DFT results

At the PBEsol level, hexagonal Bi$_2$FeY$_6$ (#189) (lattice parameters set to Y$_6$FeSb$_2$ values) shows a magnetic moment of 0.03 μB per atom.